DFT results

Cl2 on an otherwise clean Pt(111) surface (coverage 0.94 per nm², reacted: split into 2 × Cl (on Pt), 1 Cl-Cl bond opened) was studied in vdW-DF2, where its shortest bond from adsorbate Cl to surface Pt equals 2.51 Å.